[GGA-PBE] MoNb [Cmmm]: density of states N(E) averaged over approximately E_F ± 0.2 eV = 0.682 states/eV per atom
[MACE-MPA-0 (machine-learned potential)] Na2TaNbO6 [R3] (remark: without LO-TO splitting): top zone-centre optical mode = 771 cm-1